First-principles data

formula & symmetry & case & theory & remark & result \\
\hline
diamond-cubic Ge & Fd-3m & interstitial C, at the measured lattice, charge +1, spin 1/2, about C2v symmetry, nucleus: Ge with 4 Ge at 2.43 to 2.45 Å, 7.04 Å from the atom with the most spin, mean of 4 alike & PBEsol on HSE06 geometries & - & spin density integrated over the atom's Voronoi cell 0.005 electrons \\
H interstitial near the Ge(110) interface with GeO$_2$ & - & depth 2.4 Å in Ge (interface 2), bonded to 2 Ge in charge state +1 and to 1 Ge in charge state -1 & HISS & one site in one model; the same calculation in HSE06 missed its lab check & effective correlation energy U_eff at charge state 0 -0.60 eV \\
hexagonal rhenium & P6$_3$/mmc & vacancy-mediated migration of La, on the Re sublattice, in a pair with one Re vacancy & PBEsol on r2SCAN geometries & not checked against measurements; may not be converged with the cell's size & E$_b$(solute–vacancy), with E$_b$ > 0 for attraction 1.94 eV \\
the reaction cyclo[CH(SiI)CHCHCHCH]* → (Cp)* + SiI* on Si-terminated C49-TiSi2(021) (axes a < c < b) & - & - & rev-vdW-DF2 & this method missed its lab check & activation energy from the adsorbed reactant 0.61 eV \\